amorphous InGaZnO4, O atom (bonded to 3 In; 2.53 Å from the defect) at an O vacancy holding one H (charge +1; as H on metal; the missing O was bonded to 3 In and 1 Ga; nearest metals In at 1.9 Å, In at 2.1 Å, Ga at 2.4 Å, In at 2.4 Å and Ga at 3.3 Å) by r2SCAN meta-GGA (remark: not checked against measurements; a learned potential made the glass; includes a lasting rearrangement of the glass; without the cell's charged background, about 0.2 eV higher per unit of positive charge; with the core hole its sign may differ) -> O 1s binding energy shift in the initial-state approximation, relative to the O mean in the pristine film -0.20 eV, change in the atom's initial-state O 1s binding energy on introducing the defect 0.22 eV